## RhMgSr2O6 in I4/m, #87
HSE06 results
theoretical direct gap Eg^dir: 1.01 eV

## TaOSCl7 in Pnma, #62
r2SCAN+rVV10 results
theoretical direct gap Eg^dir: 3.08 eV
theoretical E_gap with SO coupling: 3.00 eV

## Fe2La2LiPo2O12 in P3, #143
HSE06 results
theoretical direct gap Eg^dir: 1.11 eV
theoretical E_gap with SO coupling: 0.99 eV

## C4H16B2N2 in P-1, #2
r2SCAN+rVV10 results
theoretical direct gap Eg^dir: 6.25 eV